First-principles data

At the r2SCAN meta-GGA level, Ga5Ge2 in C2 shows an E_f of 0.0 eV per atom.
According to r2SCAN meta-GGA, NbV3Mn6 in P4/mmm has an E_f of -0.1 eV per atom.
According to r²SCAN+U, GaMoO4 in I4_1md has a mass density of 5.99 g/cc and a decomposition energy (negative if stable) of 20 meV atom⁻¹.
At the r2SCAN meta-GGA level, GaNbO3 in P2_1/c shows a mass density of 5.30 g/cc, a decomposition energy (negative if stable) of 27 meV atom⁻¹ and a cohesive energy of 5.92 eV per atom.
At the r2SCAN meta-GGA level, BeCN2 in P2_1/c shows an average sound velocity v_m of 6.29 km/s, a fastest elastic wave speed in any crystal direction of 16.22 km/s, a lowest elastic wave velocity along any direction of 3.22 km/s, a longitudinal acoustic impedance of the polycrystalline aggregate of 30.6 MRayl and an amorphous limit of the lattice thermal conductivity at 300 K from the Cahill model of 1.88 W/m-K.
According to r²SCAN+rVV10, SnMoN in P321 has a net magnetization of 0.0 Bohr magnetons per atom.
According to r²SCAN+U, Cu2FeRh3O7 in R3m has a largest site-resolved magnetic moment of 3.67 μB and a min(E_non-FM) − E_FM of -309 meV per magnetic atom.
According to r²SCAN+rVV10, Hf3O5(O2) in P2_1/c has a volume per atom of 11 Å^3/atom.
According to r2SCAN meta-GGA, MgPt3O6 in Cmmm has a mass density of 10.46 g/cc, a decomposition energy (negative if stable) of -40 meV atom⁻¹ and a cohesive energy of 4.69 eV per atom.
According to r2SCAN meta-GGA, CaB2H8 in C2 has an E_f of -0.3 eV per atom.
At the r2SCAN meta-GGA level, the PrTh3 (100) surface in Pm-3m shows a surface energy per unit area of 1.1 J m-2.
At the r2SCAN meta-GGA level, FeCo4Al in C2/m shows a B_0 of 180 GPa.
At the r²SCAN+U level, Y5V2O12 in P-1 shows an E_f of -3.5 eV per atom.
At the r2SCAN meta-GGA level, Sr4S3 in I-43m shows a net magnetization of 0.0 Bohr magnetons per atom.
According to r²SCAN+U, Sr2LuMn2FeO9 in P-3c1 has a largest site-resolved magnetic moment of 3.88 μB, a magnetisation μ_0M of 0.77 T and a min(E_non-FM) − E_FM of 1 meV per magnetic atom.
At the HSE06 hybrid DFT level, CoSiO4 in I-4 shows a volume per atom of 18 Å^3/atom.
According to r²SCAN+rVV10, CrIr2O7 in Cmmm (remark: the magnetic order is undecided) has a largest site-resolved magnetic moment of 2.07 μB, a magnetisation μ_0M of 0.10 T, an absolute DOS spin polarization at E_F of 15 % and a min(E_non-FM) − E_FM of -3 meV per magnetic atom.
At the r²SCAN+rVV10 level, RhC2O5 in P1 shows an E_f of -1.1 eV per atom.
At the optB88-vdW level, HfTiTa4Nb4Se16 in P3m1 shows a mass density of 7.76 g/cc, a decomposition energy (negative if stable) of 2 meV atom⁻¹ and a density of states at the Fermi level of 0.26 per eV per atom.
According to r2SCAN meta-GGA, Gd2Zn2O5 in I-42d (remark: the magnetic order is undecided) has a net magnetization of 0.0 Bohr magnetons per atom.
Measurements on CuCl (F-43m) find a formation enthalpy of -137.2 kJ/mol and a cohesive energy of 142.7 kcal/mol, or 3.094 eV per atom. At the the RPA on formation and cohesion (on r²SCAN's orbitals) level, zinc-blende copper(I) chloride shows an energy of formation from the elements within the RPA of -0.63 eV per atom and an E_coh (RPA) of 2.84 eV per atom.
At the r2SCAN meta-GGA level, AlRhZrO5 in Pca2_1 shows an E_f of -2.6 eV per atom.
At the G0W0 with the Bethe-Salpeter equation (from r²SCAN) level, KLiMgTe2 in I-4m2 (remark: estimated for the indirect exciton, with the direct one at 3.83 eV) shows a calculated optical bandgap at the G0W0/BSE level of 3.67 eV.
According to r2SCAN meta-GGA, NbVAs2 in P2_1/m has a volume per atom of 17 Å^3/atom.